DFT results

Q: What does r²SCAN with HSE06 band edges give for a lanthanum dopant on a zirconium site in t-zirconium(IV) oxide (remark: this method missed its lab check)?
A: The max. stable charge state q is 1 e and the lowest stable charge state q is -1 e.

Task: estimate the HSE result for a lead dopant on an aluminum site in monoclinic InAl₇N₈ in Cm (atomically ordered alloy, substitution at the 2a Wyckoff site, 4 neighbouring N atoms, average site–N distance 1.91 Å) (remark: this method missed its lab check).
Answer: max. stable charge state q 1 e and lowest stable charge state q -1 e

Q: What does HSE give for a cadmium dopant on an aluminum site in luzonite Ga₃AlAs₄ (alloy with ordered site occupancies) (remark: not checked against measurements)?
A: The max. stable charge state q is 0.00 e and the lowest stable charge state q is -1 e.

Q: What does r²SCAN with HSE06 band edges give for a beryllium dopant on a zinc site in orthorhombic MgZnO₂ in Pmc2₁ (alloy with ordered site occupancies)?
A: The max. stable charge state q is 1 e and the lowest stable charge state q is 0.00 e.

Task: estimate the DD-RSH-CAM result for H on As's site in InAl3As4 in P-43m (an ordered alloy).
Answer: max. stable charge state q 2 e and lowest stable charge state q -2 e

Task: estimate the r²SCAN with HSE06 band edges result for a gadolinium dopant on a zinc site in cubic Zn₄SeS₃ in P-43m (alloy with ordered site occupancies) (remark: a charge may not be stable; the carriers may be the host's own; a further charge may be stable; this method missed its lab check).
Answer: max. stable charge state q 1 e

Q: What does HSE give for an interstitial nitrogen atom in cubic Al₈SbAs₇ in F-43m (alloy with ordered site occupancies) (remark: a lower state may be missing; a further charge may be stable; this method missed its lab check)?
A: The max. stable charge state q is 1 e and the lowest stable charge state q is -3 e.

Q: What does HSE give for an iron dopant on a tantalum site in B-ditantalum pentoxide (remark: a further charge may be stable; this method missed its lab check)?
A: The max. stable charge state q is 1 e and the lowest stable charge state q is -3 e.

Q: What does DD-RSH-CAM give for a tungsten dopant on a strontium site in Aurivillius-phase strontium bismuth tantalum oxide in Cmc2₁ (remark: a further charge may be stable)?
A: The max. stable charge state q is 4 e and the lowest stable charge state q is 0.00 e.

Task: estimate the DD-RSH-CAM result for Ag on Ti's site in cubic SrTiO3 in Pm-3m (remark: a further charge may be stable).
Answer: max. stable charge state q 1 e and lowest stable charge state q -3 e

Q: What does HSE give for an iron dopant on a cadmium site in cubic Mg₃CdTe₄ in P-43m (alloy with ordered site occupancies) (remark: this method missed its lab check)?
A: The max. stable charge state q is 1 e and the lowest stable charge state q is -1 e.

Q: What does HSE give for an interstitial palladium atom in hexagonal cadmium monosulfide (remark: a lower state may be missing; a further charge may be stable; a charge may not be stable; this method missed its lab check)?
A: The max. stable charge state q is 2 e.

Task: estimate the HSE result for a niobium dopant on a zinc site in tetragonal MgZnSe₂ in P-4m2 (alloy with ordered site occupancies) (remark: a charge may not be stable).
Answer: max. stable charge state q 3 e

Task: estimate the DD-RSH-CAM result for an interstitial tantalum atom in cubic Ga₇AlAs₈ in F-43m (alloy with ordered site occupancies) (remark: a lower state may be missing; this method missed its lab check).
Answer: max. stable charge state q 2 e and lowest stable charge state q 0.00 e

Task: estimate the r²SCAN+rVV10 with HSE06 band edges result for B on As's site in Al4Sb3As in P-43m (an ordered alloy).
Answer: max. stable charge state q 0.00 e and lowest stable charge state q -2 e

Task: estimate the HSE result for a titanium dopant on a boron site in cubic boron monoarsenide (remark: this method missed its lab check).
Answer: max. stable charge state q 1 e and lowest stable charge state q -1 e

Q: What does r²SCAN+rVV10 with HSE06 band edges give for an interstitial molybdenum atom in rock-salt lead monosulfide (remark: a lower state may be missing; a further charge may be stable; this method missed its lab check)?
A: The max. stable charge state q is 4 e and the lowest stable charge state q is 0.00 e.

Task: estimate the r²SCAN+rVV10 with HSE06 band edges result for a bromine dopant on a tellurium site in zinc telluride (remark: a further charge may be stable; this method missed its lab check).
Answer: max. stable charge state q 1 e and lowest stable charge state q -1 e

Q: What does DD-RSH-CAM give for a chlorine dopant on a selenium site in alpha-dibismuth triselenide (Wyckoff position 6c, coordinated by 3 Bi at an average distance of 2.85 Å) (remark: a further charge may be stable; this method missed its lab check)?
A: The max. stable charge state q is 1 e and the lowest stable charge state q is 0.00 e.

Task: estimate the HSE result for a titanium dopant on a magnesium site in magnesium aluminium oxide spinel (remark: a further charge may be stable; this method missed its lab check).
Answer: max. stable charge state q 2 e and lowest stable charge state q 0.00 e

Q: What does r²SCAN with HSE06 band edges give for Ba on Zn's site in zinc-blende ZnS in F-43m (remark: a charge may not be stable)?
A: The max. stable charge state q is 2 e.

Task: estimate the DD-RSH-CAM result for a lithium dopant on a zirconium site in rhombohedral lead zirconate titanate 50/50 in R3m (remark: a lower state may be missing; a further charge may be stable).
Answer: max. stable charge state q 3 e

Task: estimate the r²SCAN with HSE06 band edges result for a carbon dopant on a lanthanum site in rhombohedral lanthanum aluminium oxide (remark: this method missed its lab check).
Answer: max. stable charge state q 1 e

Task: estimate the r²SCAN with HSE06 band edges result for a potassium dopant on a lead site in orthorhombic lead(II) zirconate (Wyckoff position 4h, coordinated by 8 O at 2.73 Å on average) (remark: a further charge may be stable; this method missed its lab check).
Answer: max. stable charge state q 1 e and lowest stable charge state q -1 e

Task: estimate the HSE result for an iron dopant on an aluminum site in cubic GaAl₃P₄ in P-43m (alloy with ordered site occupancies) (remark: this method missed its lab check).
Answer: max. stable charge state q 0.00 e and lowest stable charge state q -1 e

Q: What does r²SCAN with HSE06 band edges give for Nb on Al's site in YAl3N4 in Cm (an ordered alloy, on the 2a site with 4 N neighbours at a mean 1.95 Å)?
A: The max. stable charge state q is 2 e and the lowest stable charge state q is 0.00 e.

Task: estimate the HSE result for Mn on Mg's site in rutile MgF2 in P42/mnm (remark: this method missed its lab check).
Answer: max. stable charge state q 2 e and lowest stable charge state q 0.00 e

Q: What does HSE give for a calcium dopant on an indium site in indium mononitride (remark: a further charge may be stable; this method missed its lab check)?
A: The max. stable charge state q is 0.00 e and the lowest stable charge state q is -1 e.

Q: What does HSE give for a phosphorus dopant on a sulfur site in triclinic Ge₄Se₃S in P-1 (alloy with ordered site occupancies) (remark: not checked against measurements)?
A: The max. stable charge state q is 0.00 e and the lowest stable charge state q is -1 e.

Q: What does HSE give for a germanium dopant on an aluminum site in tetragonal Al₂SbAs in P-4m2 (alloy with ordered site occupancies) (remark: a further charge may be stable; this method missed its lab check)?
A: The max. stable charge state q is 1 e and the lowest stable charge state q is 0.00 e.

Q: What does r²SCAN+rVV10 with HSE06 band edges give for an interstitial chlorine atom in tetragonal GaAlSb₂ in P-4m2 (alloy with ordered site occupancies) (remark: a lower state may be missing)?
A: The max. stable charge state q is 1 e and the lowest stable charge state q is -1 e.

Q: What does HSE give for Y on Mo's site beside an adatom of H in free-standing monolayer 2H-MoS2 (remark: a charge is only barely stable)?
A: The upper limit of the stable charge-state range is 1 e and the minimum stable defect charge q_min is -2 e.